We ran LC-ωPBE-D3(BJ)/SMD//B3LYP-D4 on the aqueous cleavage of the Si-Br bond of Si(SiH3)3-Br (a cluster model of silicon after a halogen's etch) by OH⁻ (6 further explicit waters, etchant at 1 mol/L, an alternative to the lowest path found, associative path) (remark: this method missed its lab check; rough, as a constrained structure stands in for a saddle) and found that its ΔG‡ at 25 °C (maximum rise in G from the reactants or any prior minimum) is 35.8 kJ/mol.
We ran ωB97M-V/SMD//B3LYP-D4 on Cd–Te bond oxidation in Cd(OH)(H2O)2-TeH (CdTe cluster model) by aqueous Br2 (3 further explicit waters, etchant at 1 mol/L, multistep oxidation) (remark: this method missed its lab check; rough, as its top isn't a saddle; the metal has fewer neighbors than in many solids, so may react far more easily than its film; the metal may hold too few waters; ωB97M-V's barriers on metals are below measured ones) and found that its ΔG‡ at 25 °C (maximum rise in G from the reactants or any prior minimum) is 11.8 kJ/mol and its log10 k (Eyring, per bond, k in s⁻¹, 25 °C, 1 M etchant) is 10.7.
When the aqueous cleavage of the Ti-O bond of Ti(OH)3-OTi(OH)3 (a cluster model of TiO2) by HF2⁻ (6 further explicit waters, etchant at 1 mol/L, a path on which the metal first binds the new group) is calculated with ωB97M-V/C-PCM//B3LYP-D4 (remark: this method missed its lab check; a lower path may exist; the metal has fewer neighbors than in many solids, so may react far more easily than its film; the metal may hold too few waters; ωB97M-V's barriers on metals are below measured ones; forms with a further bridge, which can be much lower, were left out), the ΔG‡ at 25 °C (maximum rise in G from the reactants or any prior minimum) is 40.8 kJ/mol and the log10 k (Eyring, per bond, k in s⁻¹, 25 °C, 1 M etchant) is 5.6.
When the aqueous cleavage of the Si-C bond of SiH-CH2 at a corner of the cage Si4(CH2)6, whose other corners bear H (a cluster model of SiC) by water (3 further explicit waters, in pure water, an alternative to the lowest path found, direct path with no adduct) is calculated with PBE0-D3(BJ)/SMD//B3LYP-D4 (remark: this method missed its lab check), the ΔG‡ at 25 °C (maximum rise in G from the reactants or any prior minimum) is 225.9 kJ/mol.
When the splitting of the Si–Si bond of the SiGe model cluster SiF3-Si(SiH3)2GeH3 in water with OH⁻ as the etching species (3 further explicit waters, etchant at 1 mol/L, an alternative to the lowest path found, associative path) is calculated with LC-ωPBE-D3(BJ)/SMD//B3LYP-D4 (remark: this method missed its lab check; rough, as a constrained structure stands in for a saddle), the ΔG‡ at 25 °C (maximum rise in G from the reactants or any prior minimum) is 60.0 kJ/mol.
We ran r2SCAN-D4/SMD//B3LYP-D4 on aqueous Si–N hydrolysis (cluster: SiF3-NHSi(CH3)3, model for: SiCN, reagent: H2O, assisting species: H3PO4) (3 further explicit waters, etchant at 1 mol/L, an alternative to the lowest path found, associative path) (remark: this method missed its lab check; ωB97M-V's Si-N barriers are far below those from measured etch rates) and found that its ΔG‡ at 25 °C (maximum rise in G from the reactants or any prior minimum) is 53.5 kJ/mol.
We ran ωB97M-V/C-PCM//B3LYP-D4 on the aqueous cleavage of the Si-O bond of SiF3-OSiH3 (a cluster model of SiO2) by NH3 (3 further explicit waters, etchant at 1 mol/L, an alternative to the lowest path found, associative path) (remark: this method missed its lab check; rough, as a constrained structure stands in for a saddle) and found that its ΔG‡ at 25 °C (maximum rise in G from the reactants or any prior minimum) is 45.2 kJ/mol.
When the reaction of Si(OH)3-OH with water, assisted by HF, that cleaves its Si-O bond in aqueous solution (3 further explicit waters, etchant at 1 mol/L, associative path) is calculated with DLPNO-CCSD(T)/CBS//B3LYP-D4 plus ωB97M-V/SMD solvation (remark: this method missed its lab check), the ΔG‡ at 25 °C (maximum rise in G from the reactants or any prior minimum) is 88.5 kJ/mol and the log10 k (Eyring, per bond, k in s⁻¹, 25 °C, 1 M etchant) is -2.7.
When Mo-O bond breaking by HF(aq) in MoO3 modeled as a MoO2(OH)-OMoO2OH cluster (6 further explicit waters, etchant at 1 mol/L, an alternative to the lowest path found, a path on which the metal first binds the new group) is calculated with ωB97M-V/SMD//B3LYP-D4 (remark: this method missed its lab check; the metal has fewer neighbors than in many solids, so may react far more easily than its film; the metal may hold too few waters; ωB97M-V's barriers on metals are below measured ones; forms with a further bridge, which can be much lower, were left out), the ΔG‡ at 25 °C (maximum rise in G from the reactants or any prior minimum) is 55.3 kJ/mol.
When the oxidation of the Si–Ge bond in SiGe (modeled as a SiH(OH)2-GeH3 cluster) by H2O2 together with F⁻ in aqueous solution (3 further explicit waters, etchant at 1 mol/L, its parts already together, multistep oxidation) is calculated with PBE0-D3(BJ)/SMD//B3LYP-D4 (remark: this method missed its lab check; ωB97M-V's barriers for Ge and SiGe are far above those from measured etch rates), the ΔG‡ at 25 °C (maximum rise in G from the reactants or any prior minimum) is 48.6 kJ/mol and the log₁₀(k_TST/s⁻¹) per bond (25 °C, [preassociated etchant] = 1 M) is 4.3.
When In-As bond breaking by HF(aq) in InAs modeled as an In(OH)2(H2O)-AsH2 cluster (no further explicit waters, etchant at 1 mol/L, a path on which the metal first binds the new group) is calculated with ωB97M-V/C-PCM//B3LYP-D4 (remark: this method missed its lab check; the metal has fewer neighbors than in many solids, so may react far more easily than its film; the metal may hold too few waters; ωB97M-V's barriers on metals are below measured ones), the maximum Gibbs energy rise from the reactants or any on- or off-path minimum to a later transition state at 25 °C is 147.3 kJ/mol and the log10 k (Eyring, per bond, k in s⁻¹, 25 °C, 1 M etchant) is -13.0.
When Si-O bond breaking by HF(aq) in SiO2 modeled as a SiF3-OSi(OH)3 cluster (2 further explicit waters, etchant at 1 mol/L, an alternative to the lowest path found, associative path) is calculated with ωB97M-V/SMD//B3LYP-D4 (remark: this method missed its lab check), the ΔG‡ at 25 °C (maximum rise in G from the reactants or any prior minimum) is 39.1 kJ/mol.
When Sc-O bond breaking by HCl(aq) in Sc2O3 modeled as a Sc(OH)2(H2O)-OSc(OH)2(H2O) cluster (3 further explicit waters, etchant at 1 mol/L, its parts already together, a path on which the metal first binds the new group) is calculated with LC-ωPBE-D3(BJ)/SMD//B3LYP-D4 (remark: this method missed its lab check; the metal has fewer neighbors than in many solids, so may react far more easily than its film; the metal may hold too few waters; ωB97M-V's barriers on metals are below measured ones; forms with a further bridge, which can be much lower, were left out), the ΔG‡ at 25 °C (maximum rise in G from the reactants or any prior minimum) is 43.4 kJ/mol and the log₁₀(k_TST/s⁻¹) per bond (25 °C, [preassociated etchant] = 1 M) is 5.2.
When Si-H bond cleavage in SiH(GeH3)(OH)-H (a cluster model of SiGe) by F⁻ in aqueous solution (3 further explicit waters, etchant at 1 mol/L, an alternative to the lowest path found, associative path) is calculated with ωB97M-V/C-PCM//B3LYP-D4 (remark: this method missed its lab check; rough, as a constrained structure stands in for a saddle), the ΔG‡ at 25 °C (maximum rise in G from the reactants or any prior minimum) is 79.4 kJ/mol.
We ran ωB97M-V/SMD//B3LYP-D4 on the oxidation of the Si-Si bond in the silicon cluster model SiH2(OH)-SiH3 by aqueous H2O2/NH3 (3 further explicit waters, etchant at 1 mol/L, its parts already together, multistep oxidation) (remark: this method missed its lab check) and found that its ΔG‡ at 25 °C (maximum rise in G from the reactants or any prior minimum) is 51.1 kJ/mol and its log₁₀(k_TST/s⁻¹) per bond (25 °C, [preassociated etchant] = 1 M) is 3.8.
We ran PBE0-D3(BJ)/SMD//B3LYP-D4 on the Si(OH)F-Si bond along an edge of a ten-atom silicon cage with H caps, as on Si(100), under aqueous H2O2/HF oxidation (3 further explicit waters, etchant at 1 mol/L, its parts already together, multistep oxidation) (remark: this method missed its lab check) and found that its ΔG‡ at 25 °C (maximum rise in G from the reactants or any prior minimum) is 54.7 kJ/mol and its log₁₀(k_TST/s⁻¹) per bond (25 °C, [preassociated etchant] = 1 M) is 3.2.